DFT results

V₂Sc₂Ge₂N (I4/mmm, no. 139), neutral Vac_Ge, 35-atom cell by r2SCAN meta-GGA -> near-Fermi-level density of states (DOS, window half-width ≈ 0.4 eV) 0.618 states/eV per atom
Zr₂PS₂ (R-3m, no. 166), ultrathin sheet, 2 layers by r2SCAN meta-GGA -> work function Φ 5.54 eV
HfVS4 (P-3m1), In substituting for V, 1 in 6 by r2SCAN+D3(BJ) (remark: doubtful) -> lattice parameter c 22.74 Å
V3Cr5 (P4/mmm), (110) surface, 8.1 Å film by r2SCAN+rVV10 -> near-Fermi-level density of states (DOS, window half-width ≈ 0.2 eV) 0.855 states/eV per atom
AgAu₄Pt (Cmc2₁, no. 36) by optPBE-vdW (remark: doubtful: it includes the strain energy of another functional's geometry) -> enthalpy of formation 0.00 eV atom⁻¹
Ni₂SrGe₂(101) surface (I4/mmm, no. 139), 15.3 Å film by HISS -> near-Fermi-level density of states (DOS, window half-width ≈ 0.2 eV) 0.367 states/eV per atom
Ga₆N₂P₃As (P3m1, no. 156), neutral V_P (site 1 of 3), 36-atom cell, from the pure elements by DFT-LDA (remark: doubtful: it includes the strain energy of another functional's geometry) -> energy of formation 3.06 eV
Ga₂Ti₅N₃ (R-3m, no. 166) by DFT (PBEsol) -> enthalpy of formation -1.46 eV atom⁻¹